Calculated properties

reaction 5 Ni2Al3(s) + Ni(iPr-amd)2(g) → 11 NiAl(s) + 4 AlN(s) + 15/2 C(s) + 17/2 CH4(g), iPr-amd: N,N'-diisopropylacetamidinate by rev-vdW-DF2 (remark: this method missed its lab check, putting depositions too far uphill) -> electronic reaction energy -15.51 eV, reaction free energy with each gas at 1 bar (200 °C) -20.81 eV, reaction free energy with each gas at 1 bar (300 °C) -21.74 eV, reaction free energy with each gas at 1 bar (400 °C) -22.65 eV
t-HfO<sub>2</sub>, Hf-site vanadium, chemical potentials referenced to the elemental phases by rev-vdW-DF2 with HSE06 band edges (remark: not checked against measurements) -> formation energy with Fermi level in mid gap 4.16 eV, most stable charge with Fermi level in mid gap 0.00 e
N_O with added H near the a-Al<sub>2</sub>O<sub>3</sub>/a-In<sub>3</sub>GaZn<sub>2</sub>O<sub>8</sub> interface, 0.1 Å deep in a-In<sub>3</sub>GaZn<sub>2</sub>O<sub>8</sub>, measured from interface 1 by TASK (remark: one site in one model; shallow levels aren't counted; the passivant doesn't stay bonded at the defect; includes a wider rearrangement of the stack; its depth differs with its charge) -> stable charge with the Fermi level at the VBM of amorphous In3GaZn2O8 5 e, stable charge with the Fermi level at the CBM of amorphous In3GaZn2O8 0.00 e
bare W(110) surface, N atom (in C4H12N2Ti; bonded to 2 C and Ti) of the adsorbed product of the step Ti(NMe2)3* → Ti(NMe2)2* + NMe2* (earlier: Ti(NMe2)4 dissociates at its bond to NMe2), adsorbed at an areal density of 0.88/nm² by r2SCAN ΔSCF on r2SCAN+rVV10 geometries (remark: not checked against measurements; the product may have lower forms; the hole is probably overscreened in this small cell) -> core-level N 1s binding-energy shift (relative to N bonded to 2 C and Ti in gaseous Ti(NMe2)4, after adding the adsorbate-free surface's work function) -0.18 eV, final-state (screening) part of the N 1s shift (relative to N bonded to 2 C and Ti in gaseous Ti(NMe2)4, after adding the adsorbate-free surface's work function) -1.77 eV
bimolecular gas-phase abstraction step Cl + Ta(CH<sub>3</sub>)<sub>3</sub>Cl<sub>2</sub> → Ta(CH<sub>2</sub>)(CH<sub>3</sub>)<sub>2</sub>Cl<sub>2</sub> + HCl by PW6B95-D3(BJ)//ωB97X-D3(BJ) (remark: the same calculation in ωB97M-V missed its lab check on transition metals' reaction enthalpies) -> reaction enthalpy at 298 K -27.5 kJ/mol
bare RuO2(110), ordered monolayer of the alcohol C8H18O (R-OH → RO* + H*, R = octyl, H* on a surface anion), 5.1 molecules per nm², 2 per cell by BEEF-vdW on rev-vdW-DF2 geometries (remark: not checked against measurements; r2SCAN+rVV10's magnetism here may be an artefact; protons moved, so the layer isn't quite the equation's product; without spin, though the layer may be magnetic) -> reaction energy per molecule (from the uncoated surface and the gas, negative if favourable) -1.44 eV
amorphous indium zinc oxide with an atomic In:Zn ratio of 1:1, Zn atom (bonded to 3 O and 1 H; to 4 O without the defect; 1.65 Å from the defect) at interstitial H (charge -1; as H on metal; nearest metals Zn at 1.6 Å, Zn at 1.7 Å, In at 3.3 Å, Zn at 3.5 Å and In at 3.6 Å) by LAK on r2SCAN geometries (remark: such values missed their lab check; a learned potential made the glass; usually not the lowest form at this charge) -> quadrupole coupling C_Q of ⁶⁷Zn -18.3 MHz
bilayer of HfSSe (S-Hf-Se from the bottom) on HfSSe (Se-Hf-S from the bottom) in AcB AcB stacking, registry given bottom first, anions in caps by HSE06 on r2SCAN+rVV10 geometries (remark: not checked against measurements) -> calculated band gap 1.48 eV
oxygen interstitial close to the amorphous HfO<sub>2</sub>/amorphous InGa<sub>3</sub>Zn<sub>2</sub>O<sub>8</sub> interface, 0.1 Å past interface 2 into the amorphous HfO<sub>2</sub>, for q = +2 bound to 1 In + 2 O, for q = -2 bound to 2 Ga + 1 In + 1 Zn by HSE06 hybrid DFT (remark: one site in one model; the glass itself may hold the carrier; the defect moves or rebonds away from this site; this method missed its lab check) -> transition level above valence band of amorphous InGa3Zn2O8 (0/-2) 2.24 eV, transition level below conduction band of amorphous InGa3Zn2O8 (0/-2) 0.62 eV, transition level above valence band of amorphous HfO2 (0/-2) 2.10 eV, transition level below conduction band of amorphous HfO2 (0/-2) 3.45 eV
missing O atom with H added, near the boundary of amorphous ZrO<sub>2</sub> on amorphous Al<sub>2</sub>O<sub>3</sub>, 5.4 Å deep in a-ZrO<sub>2</sub>, measured from interface 1 by HSE06 hybrid DFT (remark: one site in one model; its depth differs with its charge) -> net spin moment (charge state -1) 0.00 μB, length of the H atom's shortest bond, to Zr (charge state -1) 1.984 Å, intrinsic atomic orbital (IAO) charge of the H atom (charge state -1) -0.26 e
tetragonal (P42/nmc) HfO<sub>2</sub> co-doped with 3.12 at.% Sc and 3.12 at.% P (cation basis), zero external stress, random alloy modelled by one Hf<sub>30</sub>ScPO<sub>64</sub> SQS by GGA-PBEsol (remark: not checked against measurements) -> shortest edge of the pseudocubic cell 5.046 Å, middle edge of the pseudocubic cell 5.049 Å, longest edge of the pseudocubic cell 5.164 Å
Si<sub>52</sub>N<sub>56</sub>H<sub>16</sub> model of Si-rich a-SiN:H with 13% hydrogen content, reaction Si-N + HCl → Si-Cl + H-N of one molecule with one Si-N bond, attack on Si with 3 N and 1 Si neighbours at one 1.76 Å bond chosen for a low-lying transition state, the departing N joined to 3 Si at 106° and 117° to the bond by r2SCAN+rVV10 (remark: barely checked against measurements; the glass is a bond-switching model; probably about 0.2 eV too low, to judge by coupled cluster on molecules; the highest of 2 saddles; the attacked bond doesn't fully break) -> transition-state energy (relative to the free gas and the empty glass) -0.17 eV, activation barrier (from the molecule's lowest state beside the bond) 0.26 eV
seventh intermediate in the aqueous cleavage of the Si-N bond of SiF2-NH in the ring SiF2NH(SiH2NH)3 (a cluster model of silicon nitride) by water (helped by H3PO4), 3 further explicit waters, etchant at 1 mol/L, associative path; at this point: adduct by B3LYP-D4/C-PCM -> Si-N distance (bond to the leaving group) 1.836 Å, Si-O distance (new bond) 1.644 Å, angle between the new bond and the bond to the leaving group 122 degrees
Sc on the Zn site at the 180° domain boundary on the (21-30) plane in wurtzite ZnO, stepped IDB* (a kink each 2½ cells), propagating through movement of those kinks, net defect charge +1, one defect in each 89 Å² of wall by HSE06 on r2SCAN+rVV10 geometries (remark: not checked against measurements; uncorrected for its images' field, which can attract the wall) -> barrier for the wall to step through the defect (easier direction) 0.214 eV, barrier for the wall to step through the defect (harder direction) 0.215 eV, highest overall climb for the wall to pass the defect (easier direction) 0.544 eV, highest overall climb for the wall to pass the defect (harder direction) 0.550 eV
shorted MIM capacitor with a wurtzite Al<sub>0.67</sub>Sc<sub>0.33</sub>N(0001) dielectric and Pt(111) electrodes, 8 cation planes thick, ordered alloy with zigzag chains of the rarer cation, fcc Pt strained to fit the film, single domain, with 1/3 F added for each outermost cation at its top interface by r2SCAN+rVV10 (remark: not checked against measurements; an interface reacted) -> difference between the polarities in the two interfaces' mean electron barrier (polarized up minus down) -0.79 eV, energy difference between the polarities (polarized up minus down) -0.17 J/m², voltage on the top electrode that makes both polarities equally stable (to first order) 0.08 V
amorphous In-Zn oxide (In:Zn = 1:3), Zn atom (bonded to 4 O; 3.24 Å from the defect) at an O vacancy with one H 2.4 Å away (charge -1; as H on metal; the missing O was bonded to 1 In and 3 Zn; the metals nearest to the vacant site are In at 1.7 Å, Zn at 1.8 Å, Zn at 2.0 Å, Zn at 2.3 Å and In at 3.3 Å) by HSE06 on r2SCAN geometries (remark: such values missed their lab check; a learned potential made the glass; it may ionize in a larger cell; metals trap two of the electrons, and in HSE06 such forms are almost never as stable as charge +1; the sign means little, as η is near 1) -> quadrupole coupling C_Q of ⁶⁷Zn 12.3 MHz
the aqueous oxidation of the Si-Si bond of SiF3-SiH3 (a cluster model of silicon) by ClO⁻, 3 further explicit waters, etchant at 1 mol/L, multistep oxidation by PBE0-D3(BJ)/SMD//B3LYP-D4 (remark: this method missed its lab check; only the oxidant's O transfer was searched, and its Cl transfer may be much faster) -> Gibbs energy barrier at 25 °C (largest rise from the reactants or any minimum reached first) 57.3 kJ/mol, log10 of the Eyring rate per bond in s⁻¹ (25 °C, 1 mol/L of etchant) 2.8
one Al adatom on strained Au(111) (ε<sub>xx</sub> = ε<sub>yy</sub> = +3%) by RPBE (remark: not checked against measurements; the search for paths was incomplete; the adatom is metastable, as it's lower once it enters or rearranges the surface; a saddle lies slightly off the traced path) -> hopping diffusion barrier in the easiest direction 0.142 eV, barrier for exchange with a surface atom 0.008 eV
protonolysis reaction Ti(CH<sub>3</sub>)Cl<sub>3</sub> + (CH<sub>3</sub>)<sub>3</sub>CNH<sub>2</sub> → Ti((CH<sub>3</sub>)<sub>3</sub>CNH)(CH<sub>3</sub>)Cl<sub>2</sub> + HCl in the gas phase by PBE0-D3(BJ)//ωB97X-D3(BJ) (remark: the same calculation in ωB97M-V missed its lab check on activation energies; the saddle lies below the separated products) -> activation enthalpy at 298 K (from separated reactants, singlet path) 44.3 kJ/mol
germanium (100)-(2×1) surface with one SH group and one hydrogen atom per dimer and the groups lined up on one side of the row, gain peak (mostly the antisymmetric C-H stretch of CH3 bonded to N; the lower in wavenumber of 2 such) in the infrared difference spectrum (after less before, reacting groups only, field normal to the surface, 20 cm-1 line width) of the step S-H* + Hf(NMe2)4 → S-Hf(NMe2)3* + HNMe2, cell area 1.3 nm² by r2SCAN+rVV10 (remark: not checked against measurements; the product may have lower forms) -> infrared intensity gained (per cell, as that of one line of the same height) 100 km/mol
bond scission in Ir(CH<sub>2</sub>CCH<sub>2</sub>)(CO)<sub>3</sub>* to give Ir(CO)<sub>3</sub>* and CH<sub>2</sub>CCH<sub>2</sub>* on Ir(111) with a pre-existing CH<sub>3</sub>C adlayer of density 6.2 nm⁻², surface cell area 1.61 nm² by harmonic transition-state theory on r2SCAN+rVV10//rev-vdW-DF2 (remark: the same calculation in rev-vdW-DF2 missed its lab check on clean surfaces' barriers; an adsorbed state may be short-lived) -> log10 of the forward rate constant in s⁻¹ (200 °C) 9.4, log10 of the forward rate constant in s⁻¹ (300 °C) 10.0, log10 of the forward rate constant in s⁻¹ (400 °C) 10.4
otherwise clean (001) surface of InAs in the β2(2×4) structure, reaction Cl* + H* → HCl(g) (recombinative desorption) at a threefold atom at the trench's edge and the dimer atom that it bears (In-Cl and As-H), 2.96 nm² surface cell by r2SCAN+rVV10 (remark: this method missed its lab check on barriers) -> activation barrier 1.08 eV, reverse barrier (from the adsorbed products) 0.11 eV, overall barrier (largest rise from any state to a later one, desorption included) 1.29 eV
a-SiO<sub>2</sub>-coated a-InGaZnO<sub>4</sub> (model structure 2), O atom (bonded to 2 Zn at 1.88 Å and 1 In at 2.09 Å; 2.9 Å from the defect's centre; 1.2 Å into the amorphous InGaZnO4 from the interface) at an O vacancy with added H (charge +1; 0.1 Å into the amorphous SiO2 from the interface) in a stack by HSE06 ΔSCF (remark: atoms' shifts narrowly missed their lab check; one small model of the interface; includes a wider rearrangement of the stack) -> core-level O 1s binding-energy shift (relative to the mean line inside the amorphous InGaZnO4 without the defect) -0.24 eV
beta-Ga<sub>2</sub>O<sub>3</sub>, Ga-site vanadium, charge +1, spin 1/2, on the Ga site with 6 O at a mean 2.00 Å, about Cs symmetry, nucleus: O with 2 Ga at 1.87 to 2.01 Å and 1 V at 1.88 Å, 1.88 Å from the atom with the most spin, mean of 2 alike by HSE06 hybrid DFT -> principal ¹⁷O hyperfine value (smallest in size) -4.80 MHz, principal ¹⁷O hyperfine value (middle in size) 7.02 MHz, principal ¹⁷O hyperfine value (largest in size) 14.0 MHz, core-polarization part of the isotropic ¹⁷O hyperfine coupling -1.39 MHz
bare α-quartz SiO<sub>2</sub>(0001) reconstructed into surface Si–O–Si bridges, etch step (*O)SiF3 + HCl(g) → *OH + SiClF3(g) (HCl breaking the last Si-O back bond; once the site has reacted with 3 HF), 1.44 nm² surface cell by r2SCAN+rVV10 (remark: one edge is a state of the slab's back) -> highest occupied level of the slab (before the step, relative to vacuum) -8.59 eV, lowest unoccupied level of the slab (before the step, relative to vacuum) -2.35 eV, highest occupied level of the slab (after the step, with any gaseous product gone, relative to vacuum) -8.22 eV
single Cu adatom on Al(111) with W in a quarter of its top layer by r2SCAN+rVV10 (remark: this method missed its lab check on metal adatoms; the adatom is metastable, as it's lower once it enters or rearranges the surface; the added element's arrangement is assumed) -> adsorption energy from the free atom (negative if bound) -3.212 eV
SiC (F-43m), interstitial Li at the C core of the 90° Shockley partial, Burgers vector 1/6⟨112⟩, line along ⟨110⟩, glide plane (111), core structure: glide set, with the double-period reconstruction, one defect per 12.3 Å of line by HSE06 on r2SCAN geometries (remark: the same calculation in r2SCAN missed its lab check in Si) -> binding energy to the dislocation (positive if they attract, Fermi level 0.55 eV above the valence band) 0.86 eV, binding energy to the dislocation (positive if they attract, Fermi level 2.23 eV above the valence band) 0.86 eV
reaction Co(iPr-amd)2* + H* → Co(iPr-amd)* + HiPr-amd* on Co/Si-terminated CoSi2(110), HiPr-amd: N,N'-diisopropylacetamidine, iPr-amd: N,N'-diisopropylacetamidinate by RPBE//rev-vdW-DF2 (remark: the saddle is only one stage's, and another may be higher; the barrier may be far too high, as the path may not begin at the reactant's lowest pose; DFT didn't follow the whole path) -> activation barrier from the separately adsorbed reactants 0.63 eV
SiO<sub>2</sub> film on Si<sub>3</sub>N<sub>4</sub>, N atom (bonded to 1 H at 1.01 Å, 1 P at 1.70 Å and 1 Si at 1.73 Å; bonded to the added P; 0.5 Å into the amorphous Si3N4 from the interface) at a Si dangling bond (backed by three N) with P in place of the Si (charge 0; 2.1 Å into the amorphous Si3N4 from the interface) in a stack by HSE06 hybrid DFT (remark: one small model of the interface) -> intrinsic-atomic-orbital (IAO) charge of N (ground state) -0.96 e
the aqueous cleavage of the W-O bond of WO2(OH)-OWO2OH (a cluster model of WO3) by F⁻, 2 further explicit waters, etchant at 1 mol/L, a path on which the metal first binds the new group by LC-ωPBE-D3(BJ)/SMD//B3LYP-D4 (remark: this method missed its lab check; the metal has fewer neighbors than in many solids, so may react far more easily than its film; the metal may hold too few waters; ωB97M-V's barriers on metals are below measured ones; forms with a further bridge, which can be much lower, were left out) -> Gibbs energy barrier at 25 °C (largest rise from the reactants or any minimum reached first) 35.4 kJ/mol, log10 of the Eyring rate per bond in s⁻¹ (25 °C, 1 mol/L of etchant) 6.6
antipolar orthorhombic (Pbca) ZrO2 with Zn on 3.12% of the cation sites and compensating vacancies on 1.56% of the O sites, clamped to the polar phase's (111) plane at -2% biaxial strain, in its own lowest orientation, one quasi-random Zr31ZnO63 cell by DFT-LDA (remark: not checked against measurements) -> energy relative to the polar Pca21 film -16.5 meV per formula unit
HfSiO4 (I41/amd), B on Si's site next to Ti on Hf's site, charge 0, spin 1/2, about Cs symmetry, nucleus: O with 1 Ti at 2.03 Å, 1 B at 2.27 Å and 1 Hf at 2.31 Å, with the most spin by DD-PBE0 on HSE06 geometries (remark: a lower, rearranged state exists) -> isotropic ¹⁷O hyperfine coupling a -44.9 MHz, axial ¹⁷O hyperfine coupling b (A∥ = a + 2b) -134 MHz, quadrupole coupling eQVzz/h of ¹⁷O -15.2 MHz, net spin on the atom (in its Voronoi cell) 0.944 electrons